Calculated properties

Task: estimate the HSE result for Ru substituting for W (4-fold site) in La2W3O12 in C2/c (1 in 6) (remark: doubtful).
Answer: substitution energy 6.37 eV

Task: estimate the DFT-LDA result for a substitutional C impurity at the Ge site (next to 4 Si) in Ge2 Si1 Sn1 in P-4m2, no. 115 (1 in 16).
Answer: substitution energy 2.06 eV

Task: estimate the r²SCAN result for a substitutional Ca impurity at the Ba site in Au3 Ba2 Sb4 Sn1 in C222, no. 21 (1 in 6).
Answer: substitution energy 1.14 eV

Q: What does GGA-PBEsol give for a substitutional Ge impurity at the Sn site in Mg2 Si1 Sn1 Sr1 in I4mm, no. 107 (1 in 5)?
A: The substitution energy is -0.07 eV.

Q: What does HSE give for a substitutional Ge impurity at the Si site in K2 P2 Si1 in Ibam, no. 72 (1 in 6) (remark: doubtful: it includes the strain energy of another functional's geometry)?
A: The substitution energy is 0.61 eV.

Task: estimate the HSE result for a substitutional Ag impurity at the In site in In1 Ir2 W1 in P4/mmm, no. 123 (1 in 8).
Answer: substitution energy 0.26 eV

Task: estimate the GGA-PBEsol result for a substitutional O impurity at the S site in a sheet of tin disulfide (1 in 24).
Answer: substitution energy -1.52 eV

Task: estimate the MACE-MPA-0 (machine-learned potential) result for a substitutional Se impurity at the S site in Mn1 Ni3 S4 in P-43m, no. 215 (1 in 16).
Answer: substitution energy 0.32 eV

Q: What does r²SCAN give for a substitutional Be impurity at the Si site in davemaoite (calcium metasilicate) in Pm-3m, no. 221 (1 in 7)?
A: The substitution energy is 4.88 eV.

Q: What does HSE give for a substitutional Na impurity at the Bi site in trirutile MgBi2O6 (1 in 8) (remark: doubtful: it includes the strain energy of another functional's geometry)?
A: The substitution energy is 6.62 eV.

Task: estimate the AM05 result for a substitutional Ge impurity at the C site in ytterbium nickel borocarbide in I4/mmm, no. 139 (1 in 5) (remark: doubtful: it includes the strain energy of another functional's geometry).
Answer: substitution energy 2.08 eV

Task: estimate the DFT-LDA result for a substitutional Au impurity at the Zn site in Hg2 Mg1 Te4 Zn1 in P3m1, no. 156 (1 in 4) (remark: doubtful: it includes the strain energy of another functional's geometry).
Answer: substitution energy 1.23 eV

Q: What does optPBE-vdW give for a substitutional Mg impurity at the Sn site in Ge1 Si3 Sn1 in R-3m, no. 166 (1 in 6) (remark: doubtful: it includes the strain energy of another functional's geometry)?
A: The substitution energy is 0.88 eV.

Task: estimate the PET-OMAD-S (machine-learned potential) result for a substitutional P impurity at the Te site (next to 3 Sc) in Ge1 Sb2 Sc2 Te7 in P-3m1, no. 164 (1 in 21) (remark: doubtful: it includes the strain energy of another functional's geometry).
Answer: substitution energy 0.97 eV

Q: What does vdW-DF3-opt1 give for a substitutional Bi impurity at the Sc site (next to 3 Si and 3 Te) in Sc8 Se1 Si3 Te4 in R-3m, no. 166 (1 in 16) (remark: doubtful: it includes the strain energy of another functional's geometry)?
A: The substitution energy is 2.72 eV.

Q: What does GGA-PBEsol give for Mn substituting for Ni in PdCo2NiGe2 in P3m1 (1 in 6)?
A: The substitution energy is 0.79 eV.